Formula, System, Functional, Result
gaseous PdBr⁻, "singlet, anion of: palladium monobromide", ωB97X-D3(BJ), Pd–Br distance 2.440 angstrom
gaseous PdBr, -, PBE0-D3(BJ), "Pd-L bond length (L bound through Br) 2.358 angstrom; intrinsic atomic orbital (IAO) charge of the central Pd atom 0.47 e; q_Bader(Pd), central atom 0.43 e"